DFT results

compound; functional; remark; log10 of the forward rate constant in s⁻¹ at 200 °C; log10 of the forward rate constant in s⁻¹ at 300 °C; log10 of the forward rate constant in s⁻¹ at 400 °C; log10(k_rev/s⁻¹) at 300 °C, per site at unit coverages
the reaction Mo((CH3)3CN)2* → Mo((CH3)3CN)* + (CH3)3CN* on Mo/N-terminated β-Mo2N(001); harmonic transition-state theory on RPBE//rev-vdW-DF2; the program warned about an electronic state; -5.7; -2.4; -0.1; 8.8